First-principles data

* PtCoO2 (R-3m), (11-20) surface, 4.2 Å film: PBEsol surface energy 1.8 J/m²
* Ga2 In1 N3 (No. 36), (100) surface, d$_{slab}$ = 14.9 Å: TPSS (remark: doubtful: it includes the strain energy of another functional's geometry) surface energy 1.7 J/m²
* YCu2 (Imma), (100) surface, 4.2 Å film: r2SCAN surface energy 1.5 J/m²
* Na1 Pd2 Sc1 (No. 123), (110) surface, d$_{slab}$ = 4.6 Å: PET-OMAD-S (machine-learned potential) surface energy 0.9 J/m²
* As1 Na1 Sr1 (No. 189), (10$\bar{1}$0) surface, d$_{slab}$ = 6.7 Å: WC (remark: doubtful: it includes the strain energy of another functional's geometry) surface energy 0.8 J/m²
* alpha-cristobalite silica (No. 92), (001) surface, d$_{slab}$ = 7.0 Å: MACE-MPA-0 (machine-learned potential) surface energy 1.9 J/m²; vs expt.: SiO2 (phase not stated): mean surface energy 0.287 J/m² (surface free energy in vacuo)
* In2AlAs2Sb (Imm2), (010) surface, 6.5 Å film: PBEsol surface energy 0.6 J/m²
* Ag1 In1 Li2 (No. 216), (110) surface, d$_{slab}$ = 9.2 Å: PBEsol surface energy 0.9 J/m²
* C3 Ge5 Si2 (No. 160), (11$\bar{2}$0) surface, d$_{slab}$ = 6.9 Å: LDA (remark: doubtful: it includes the strain energy of another functional's geometry) surface energy 1.0 J/m²
* Mg2 S3 Te3 Zn4 (No. 8), (010) surface, d$_{slab}$ = 12.4 Å: PBEsol+D3(BJ) (remark: doubtful: it includes the strain energy of another functional's geometry) surface energy 0.5 J/m²
* C1 Ge1 Sn2 (No. 31), (100) surface, d$_{slab}$ = 5.8 Å: r2SCAN surface energy 1.0 J/m²
* ordered CaCl$_{1.5}$Br$_{0.5}$ (No. 187), (11$\bar{2}$0) surface, d$_{slab}$ = 4.7 Å: revPBE+D3(BJ) (remark: doubtful: it includes the strain energy of another functional's geometry) surface energy 0.2 J/m²
* Si2 Ta1 Ti1 (No. 65), (100) surface, d$_{slab}$ = 7.1 Å: PET-OMat-S (machine-learned potential) surface energy 1.8 J/m²
* Nb2WCrN2 (P4mm), (110) surface, 6.5 Å film: PET-OMat-S (machine-learned potential) surface energy 1.8 J/m²
* Bi1 Pd1 (No. 194), (11$\bar{2}$0) surface, d$_{slab}$ = 8.5 Å: LDA (remark: doubtful: it includes the strain energy of another functional's geometry) surface energy 0.9 J/m²
* ordered In$_{0.75}$Ga$_{0.25}$P (No. 8), (010) surface, d$_{slab}$ = 4.1 Å: r²SCAN+rVV10 (remark: doubtful: it includes the strain energy of another functional's geometry) surface energy 0.7 J/m²
* C1 Hf5 N4 (No. 87), (110) surface, d$_{slab}$ = 5.1 Å: r2SCAN (remark: doubtful: it includes the strain energy of another functional's geometry) surface energy 2.3 J/m²
* orthorhombic NiGe (Pnma), (100) surface, 8.1 Å film: PBE surface energy 1.7 J/m²
* wurtzite copper(I) chloride, (11$\bar{2}$0) surface, d$_{slab}$ = 3.8 Å: MACE-MPA-0 (machine-learned potential) surface energy 0.0 J/m²
* LuGa3 (Pm-3m), (111) surface, 12.0 Å film: MACE-MPA-0 (machine-learned potential) surface energy 0.9 J/m²
* ordered WGe$_{0.5}$Si$_{0.5}$ (No. 187), (11$\bar{2}$0) surface, d$_{slab}$ = 6.3 Å: PBE (remark: doubtful: it includes the strain energy of another functional's geometry) surface energy 1.6 J/m²
* orthorhombic PtSi (Pnma), (001) surface, 11.8 Å film: PBEsol surface energy 1.7 J/m²
* GeSiO4 (Cmmm), (100) surface, 12.3 Å film: MACE-MPA-0 (machine-learned potential) surface energy 1.1 J/m²
* 2H-aluminum nitride, (11$\bar{2}$0) surface, d$_{slab}$ = 4.7 Å: PBEsol surface energy 2.5 J/m²
* brannerite-type cadmium metavanadate (No. 12), (010) surface, d$_{slab}$ = 7.1 Å: PBE (remark: doubtful: it includes the strain energy of another functional's geometry) surface energy 0.5 J/m²
* hexagonal vanadium diboride, (11$\bar{2}$0) surface, d$_{slab}$ = 7.5 Å: LDA (remark: doubtful: it includes the strain energy of another functional's geometry) surface energy 3.8 J/m²
* rock-salt lead selenide, (001) surface, d$_{slab}$ = 12.4 Å: LDA surface energy 0.3 J/m²
* hcp Hf (P63/mmc), (11-20) surface, 6.4 Å film: PET-OMat-S (machine-learned potential) surface energy 1.8 J/m²
* Ag3 Cd1 (No. 194), (0001) surface, d$_{slab}$ = 4.8 Å: r2SCAN (remark: doubtful: it includes the strain energy of another functional's geometry) surface energy 0.8 J/m²
* N2 V1 W1 (No. 187), (11$\bar{2}$0) surface, d$_{slab}$ = 4.2 Å: PBE surface energy 2.7 J/m²
* KBrF$_{6}$ (potassium hexafluorobromate) (No. 148), (11$\bar{2}$0) surface, d$_{slab}$ = 3.8 Å: MACE-MPA-0+D3(BJ) (machine-learned potential) surface energy 0.2 J/m²
* B1 sodium chloride, (110) surface, d$_{slab}$ = 4.0 Å: PBE surface energy 0.3 J/m²; vs expt.: NaCl (Fm-3m): surface energy 0.3 J/m² (single crystal)